Calculated properties

Formula	Space group	Theory	Atomic volume [Å^3/atom]
Be3HgS4 (beryllium mercury sulfide)	#215	PET-MAD-S 1.6 (machine-learned potential)	17